Calculated properties

GaIn₃Te₄ (space group I422, tetragonal), +3% biaxial strain in the (001) plane by DFT (PBE) → theoretical smallest direct gap 0.277 eV